Q: What does r²SCAN on HSE06 geometries give for the fluorine-nitrogen pair (F_{O}–N_{O}) in monoclinic HfO2 (charge -1, spin 1/2, on the O site with 4 Hf at a mean 2.20 Å and the O site with 3 Hf at a mean 2.08 Å, about C1 symmetry, nucleus: O with 4 Hf at 2.12 to 2.29 Å, 2.13 Å from the atom with the most spin)?
A: The oxygen-17 quadrupole coupling constant (QCC) is 0.31 MHz and the Voronoi atomic spin population ρ is 0.084 electrons.

Task: estimate the r²SCAN on HSE06 geometries result for Ge on Si's site next to N on O's site in alpha-quartz SiO2 (P3221) (charge 0, spin 1/2, about C1 symmetry, nucleus: O with 2 Si at 1.61 Å, 3.13 Å from the atom with the most spin).
Answer: oxygen-17 quadrupole coupling constant (QCC) -5.27 MHz and Voronoi atomic spin population ρ 0.004 electrons